First-principles data

* TiBiRu2O6 [R3]: DFT-r2SCAN net magnetic moment 0.1 μB/atom
* iron rhodium (FeRh), (110) slab, slab thickness of about 10 Å: revPBE net magnetic moment 2.1 μB/atom
* manganese disulfide (MnS2) [Fd-3m, #227], (0 0 1) slab, 7.0 Å thick film: DFT-PBEsol net magnetic moment 0.9 μB/atom
* MnNiP [Pnma]: DFT (LDA) net magnetic moment 0.6 μB/atom
* B2 CoFe [Pm-3m, #221]: DFT-PBE net magnetic moment 2.3 μB/atom; vs experiment: saturation moment per atom 2.5 μB (ordered CsCl type, 298 K, atomically ordered, approximate value)
* ordered FeSe0.5Te0.5 [P4mm, #99], atomically thin sheet, 1 ML: rev-vdW-DF2 net magnetic moment 0.9 μB/atom
* triiron silicide (Fe3Si) [Fm-3m, #225], (1 1 0) slab, 7.8 Å thick film: DFT-PBEsol net magnetic moment 1.4 μB/atom
* RuFe2Ni [P4/mmm], (110) surface, 6.3 Å film: DFT-PBEsol net magnetic moment 1.4 μB/atom
* hcp cobalt [P63/mmc, #194]: DFT (LDA) net magnetic moment 1.5 μB/atom; vs experiment: saturation moment per atom 1.73 μB (bulk value)
* intermetallic FeCu3 [P4/mmm, #123]: DFT-PBE net magnetic moment 0.7 μB/atom
* CoF2 [P42/mnm], (001) surface, 8.0 Å film: DFT-PBEsol net magnetic moment 1.0 μB/atom
* rutile vanadium dioxide [P42/mnm, #136]: r²SCAN+rVV10 net magnetic moment 0.3 μB/atom